First-principles data

Crystal, Space group, Case, Functional, Result
Al2 Ga1 Sb3, #119, +1% strain applied along the [001] axis, PBEsol, mh* (harmonic average over directions) 0.117 m0; strain energy Es 0.491 meV/atom; σ_uniaxial (tensile > 0) 0.555 GPa
AlIn3As4, P-43m, -, LDA, lowest zone-centre optic mode frequency (negative when imaginary) 48.62 1/cm
Al3PAsSb, Imm2, -, LDA, lowest zone-centre optic mode frequency (negative when imaginary) 69.73 1/cm
Hf1 S1 Se7 Zr3, #156, -, PET-OMat-S+D3(BJ) (machine-learned potential), Hill shear modulus 28.33 GPa; isotropic Young's modulus in the Voigt–Reuss–Hill (VRH) scheme 68.95 GPa; elastic stiffness c11 116.1 GPa; elastic stiffness c12 25.79 GPa; elastic stiffness c13 13.66 GPa; elastic stiffness c33 54.65 GPa